Formula; Space group; Functional; Depth of the monolayer valence band maximum below the vacuum level [eV]; Electron affinity of the monolayer [eV]; Layer height h from lowest to highest nucleus [Å]; Basal spacing of the crystal [Å]; min. interlayer contact length [Å]
bismuth(III) selenide (Bi2Se3); Pnma; r2SCAN+rVV10; 5.81; 4.33; 6.27; 5.98; 3.46
LiBiI4; P2/m; r2SCAN+rVV10; 6.59; 4.19; 3.68; 6.97; 4.16
BiInSn2S5; Cmc21; r2SCAN+rVV10; 5.57; 3.73; 12.23; 8.82; 3.36
Zr2Te4O11Br2; P-1; r2SCAN+rVV10; 6.97; 3.35; 8.06; 8.25; 3.36